Al5InP5As (R3) by PBE+D3(BJ) (remark: doubtful: it includes the strain energy of another functional's geometry) -> energy relative to the composition-weighted average of In6P5As and Al6P5As in their R3 forms 3.956 meV per atom